Calculated properties

| Compound | Symmetry | System | Theory | Remark | Result | lab value |
|---|---|---|---|---|---|---|
| Zn3SSe2 | I-4m2, tetragonal | - | DFT (LDA) | - | calculated width of the largest electronic gap close to EF 1.419 eV; calculated E_LUMO − E_HOMO 1.419 eV | - |
| zinc telluride (ZnTe) | P6422, hexagonal | palladium substitutional on zinc, 1/12 substitution | DFT-PBEsol | doubtful | energy of substitution 0.72 eV | - |
| monoclinic zinc diarsenide | - | - | HISS | - | calculated width of the largest electronic gap close to EF 1.201 eV; calculated E_LUMO − E_HOMO 1.201 eV | band gap 0.9 eV (298 K) |
| InGa2Sn | P4/nmm, tetragonal | - | DFT-r2SCAN | doubtful | density of states within about 0.2 eV of the Fermi energy 0.501 states/eV per atom | - |
| ScCrAs2 | R-3m, rhombohedral | (11-20)-oriented surface, d_slab = 7.5 Å | DFT-HSE06 | doubtful: it includes the strain energy of another functional's geometry | surface energy 1.34 J/m^2 | - |
| TiNbN2 | P2/m, monoclinic | neutral titanium vacancy (site 1 of 2), pure-element reservoirs, 24-atom supercell | vdW-DF-C09 | doubtful: it includes the strain energy of another functional's geometry | defect formation energy 3.06 eV | - |
| Ta2RuSi2 | C2/m, monoclinic | silver substitutional on ruthenium, 1/6 substitution | DFT-HSE06 | doubtful: it includes the strain energy of another functional's geometry | energy of substitution 4.38 eV | - |
| Sc6MnAs2 | P-62m, hexagonal | (10-10)-oriented surface, d_slab = 6.2 Å | HISS | doubtful: it includes the strain energy of another functional's geometry | surface energy 1.06 J/m^2 | - |
| TiS2I2 | - | Sb substituting for S (site 1 of 2) in a sheet, 1 in 12 | vdW-DF-C09 | - | total spin magnetic moment of the cell 1 μ_B; largest single-site spin moment (m_max) 0.318 μ_B | - |
| zincblende SiGe | - | - | HSE12s | - | calculated band gap 1.08 eV | Si0.5Ge0.5 (alloy, amorphous): optical gap 1.43 eV (film, hydrogenated a-Si,Ge:H, about 50 at.% Ge, magnetron sputtered, Tauc plot) |
| BaLaSi2 | P21/m, monoclinic | hafnium substitutional on barium, 1/8 substitution | DFT-HSE06 | - | energy of substitution 1.55 eV | - |
| HfRh2Zn | Fm-3m | Pt substituting for Rh, 1 in 16 | DFT-r2SCAN | - | density of states within about 0.4 eV of the Fermi energy 0.339 states/eV per atom | - |